First-principles data

HfTaN3 (Pnma, no. 62), (110) face
functional: DFT-r2SCAN
r2SCAN molecular adsorption energy of H2: -0.09 eV

Ta3WNi2N (Fd-3m)
functional: DFT-PBEsol
mass per unit volume: 15.41 g/cm^3
E_compound − E_competing phases: -23 meV atom⁻¹
DOS at E_F: 0.26 per eV per atom